First-principles data

When BaSr3N4Cl2 (space group P1, triclinic) is calculated with DFT (PBEsol), the longitudinal sound velocity vl (polycrystalline) is 4.222 km/s, the polycrystalline transverse sound velocity is 2.324 km/s and the Debye temperature from elastic constants is 283.7 K.

When CoGaSn (space group F-43m, cubic) is calculated with SevenNet-l3i5 (machine-learned potential), the longitudinal sound velocity vl (polycrystalline) is 4.088 km/s, the polycrystalline transverse sound velocity is 1.750 km/s and the Debye temperature from elastic constants is 226.2 K.

When Pd3PtAg4 (space group C222, orthorhombic) is calculated with DFT (PBEsol), the longitudinal sound velocity vl (polycrystalline) is 4.345 km/s, the polycrystalline transverse sound velocity is 2.069 km/s and the Debye temperature from elastic constants is 277.6 K.

We ran r2SCAN meta-GGA on perovskite YRuO3 and found that its longitudinal sound velocity vl (polycrystalline) is 6.544 km/s, its polycrystalline transverse sound velocity is 3.172 km/s and its Debye temperature from elastic constants is 471.1 K.

When LiScCu4 (space group F-43m, cubic) is calculated with PET-OMAD-S (machine-learned potential), the longitudinal sound velocity vl (polycrystalline) is 5.047 km/s, the polycrystalline transverse sound velocity is 2.664 km/s and the Debye temperature from elastic constants is 371.4 K.

When YScCuNi (space group F-43m) is calculated with SevenNet-l3i5 (machine-learned potential), the longitudinal sound velocity vl (polycrystalline) is 4.612 km/s, the polycrystalline transverse sound velocity is 1.941 km/s and the Debye temperature from elastic constants is 248.2 K.

We ran PET-OMat-S (machine-learned potential) on MgAuSb (space group F-43m, cubic) and found that its longitudinal sound velocity vl (polycrystalline) is 3.212 km/s, its polycrystalline transverse sound velocity is 1.426 km/s and its Debye temperature from elastic constants is 168.1 K.

We ran DFT (PBEsol) on Zr3NbPd4Ga4 (space group Cm, monoclinic) and found that its longitudinal sound velocity vl (polycrystalline) is 4.816 km/s, its polycrystalline transverse sound velocity is 2.203 km/s and its Debye temperature from elastic constants is 291.7 K.

When HfWGa (space group Imma, orthorhombic) is calculated with DFT (PBEsol), the longitudinal sound velocity vl (polycrystalline) is 4.718 km/s, the polycrystalline transverse sound velocity is 2.623 km/s and the Debye temperature from elastic constants is 338.0 K.

We ran DFT (PBEsol) on BaSr3Ca2S6 (space group Cm, monoclinic) and found that its longitudinal sound velocity vl (polycrystalline) is 5.262 km/s, its polycrystalline transverse sound velocity is 3.076 km/s and its Debye temperature from elastic constants is 343.0 K.

When In2GaAl3As4Sb2 (space group Cm) is calculated with PET-OMat-S (machine-learned potential), the longitudinal sound velocity vl (polycrystalline) is 4.368 km/s, the polycrystalline transverse sound velocity is 2.444 km/s and the Debye temperature from elastic constants is 267.8 K.

We ran DFT (PBEsol) on BeZnPb2SbPAs2 (space group P1, triclinic) and found that its longitudinal sound velocity vl (polycrystalline) is 3.764 km/s, its polycrystalline transverse sound velocity is 2.052 km/s and its Debye temperature from elastic constants is 232.3 K.

We ran DFT (PBEsol) on Ti4Pt4Si3Ge (space group P-43m, cubic) and found that its longitudinal sound velocity vl (polycrystalline) is 5.410 km/s, its polycrystalline transverse sound velocity is 2.771 km/s and its Debye temperature from elastic constants is 361.1 K.

We ran r2SCAN meta-GGA on Sr2Mg2CdAgSn4 (space group C222, orthorhombic) and found that its longitudinal sound velocity vl (polycrystalline) is 3.754 km/s, its polycrystalline transverse sound velocity is 2.077 km/s and its Debye temperature from elastic constants is 228.8 K.

We ran r2SCAN meta-GGA on V6Mo3AlZn2 (space group Immm, orthorhombic) and found that its longitudinal sound velocity vl (polycrystalline) is 5.909 km/s, its polycrystalline transverse sound velocity is 2.581 km/s and its Debye temperature from elastic constants is 360.3 K.

When HfRhBi (space group F-43m, cubic) is calculated with PET-OMat-S (machine-learned potential), the longitudinal sound velocity vl (polycrystalline) is 4.000 km/s, the polycrystalline transverse sound velocity is 2.061 km/s and the Debye temperature from elastic constants is 244.9 K.